First-principles data

According to binary-encounter-Bethe (BEB) theory on G0W0 levels//ωB97X-D3(BJ), gaseous Nb(NtBu)Cl (name: (tert-butylimido)chloroniobium) (remark: not checked against measurements) has a total electron-impact ionization cross section at 50 eV of 22.9 Å², a total electron-impact ionization cross section at 70 eV of 23.7 Å², a total electron-impact ionization cross section at 100 eV of 22.8 Å², a total electron-impact ionization cross section at 200 eV of 17.7 Å², a total electron-impact ionization cross section at 500 eV of 10.3 Å² and a total electron-impact ionization cross section at 1000 eV of 6.18 Å².

According to binary-encounter-Bethe (BEB) theory on G0W0 levels//ωB97X-D3(BJ), gaseous Fe(CO)4(NMe3) (name: tetracarbonyl(trimethylamine)iron) (remark: not checked against measurements) has a total electron-impact ionization cross section at 50 eV of 24.5 Å², a total electron-impact ionization cross section at 70 eV of 27.1 Å², a total electron-impact ionization cross section at 100 eV of 27.5 Å², a total electron-impact ionization cross section at 200 eV of 23.3 Å², a total electron-impact ionization cross section at 500 eV of 14.6 Å² and a total electron-impact ionization cross section at 1000 eV of 9.06 Å².

According to binary-encounter-Bethe (BEB) theory on G0W0 levels//ωB97X-D3(BJ), gaseous Ge(vinyl) (name: vinylgermanium) (remark: not checked against measurements) has a total electron-impact ionization cross section at 50 eV of 9.62 Å², a total electron-impact ionization cross section at 70 eV of 9.61 Å², a total electron-impact ionization cross section at 100 eV of 8.92 Å², a total electron-impact ionization cross section at 200 eV of 6.64 Å², a total electron-impact ionization cross section at 500 eV of 3.71 Å² and a total electron-impact ionization cross section at 1000 eV of 2.21 Å².